Calculated properties

Li3VS3Se (R3m, #160) by r²SCAN+SOC => computed bandgap energy 2.01 eV
CsK4CuO2Se (P4/mmm, #123) by mBEEF => mean atomic volume 30.0 Å³/atom
Na2InSbI3Br3 (P1) by PBEsol => E_f -0.99 eV/atom
Li2RaPbSe4 (I-42m, #121) by PBEsol => mean atomic volume 27.8 Å³/atom
Ga4PAs2Sb (R3m, #160) by HSE06 => conduction-band effective mass 0.07 m₀
ScNb3Zr2 (P-62m, #189) by SevenNet-l3i5 (machine-learned potential) => E_f 0.16 eV/atom
Cs2Li4PSb (Pmm2, #25) by r²SCAN => mean atomic volume 28.6 Å³/atom
AuRhCuZn (F-43m, #216) by PET-OMat-S (machine-learned potential) => E_f -0.18 eV/atom
cubic HgF2 by r²SCAN+D3(BJ) => E_f -1.62 eV/atom; vs measured: formation enthalpy = -1.4 eV/atom (298 K)
Pb4CdSe5 (R-3m, #166) by PBEsol => lowest zone-center optical phonon frequency (negative if imaginary) 34.18 cm-1, directionally averaged lattice thermal conductivity κ_L at 300 K 1.104 W/(m·K), 300 K lattice thermal conductivity (LTC) transverse to the c axis 1.055 W/(m·K), lattice thermal conductivity parallel to c (300 K) 1.202 W/(m·K), directionally averaged lattice thermal conductivity at 300 K without isotope scattering 1.106 W/(m·K)
rhombohedral KNbO3, uniaxial [11-20] strain of +3% by HSE06 => computed lowest direct bandgap 4.599 eV
ordered Hf1.5Ti0.5Rh (P4mm, #99) by PET-OMat-S (machine-learned potential) (remark: without LO-TO splitting) => highest optical phonon frequency at Γ 253 cm-1
Y2AgGa (Amm2, #38) by MACE-MPA-0 (machine-learned potential) (remark: without LO-TO splitting) => highest optical phonon frequency at Γ 146 cm-1
Zr3SnO8 (I-42m) by SevenNet-0 (machine-learned potential) => E_f -2.90 eV/atom
LiTaO2 (P6_3/mmc, #194) by r²SCAN => orientationally averaged effective hole mass (harmonic average) 0.666 m₀
HgBe3S2Te2 (Cm, #8) by HISS => average DOS within approximately ±0.4 eV of the Fermi level 0.140 states/eV per atom